Calculated properties

C96H54 model of a-C:H at 36 at% H, reaction C-C + HBr → C-Br + H-C of one molecule with one C-C bond, at one 1.57 Å bond picked as typical, with the attacked C bonded to 1 H and 3 C, and the leaving C to 4 C at angles of 98°, 104° and 121° to the bond, with the molecule beside it, before it reacts; r2SCAN+rVV10 (remark: the glass is a bond-switching model); Bader charge of the attacked C 0.02 e; Bader charge of the leaving C 0.01 e; Bader charge of the molecule's Br -0.24 e; Bader charge of the transferred H 0.21 e